DFT results

| compound | symmetry | functional | bulk modulus K [GPa] |
|---|---|---|---|
| orthorhombic Sr2(CN2)F2 | Cmce, No. 64 | r²SCAN+rVV10 | 76 |
| tetragonal MnCo3Al2 | P4/mmm, No. 123 | r2SCAN | 184 |
| rhombohedral Li3Au28Zn18In7 | R3, No. 146 | r2SCAN | 108 |
| trigonal BaSr2La2YTe6 | P-3m1, No. 164 | r²SCAN+rVV10 | 47 |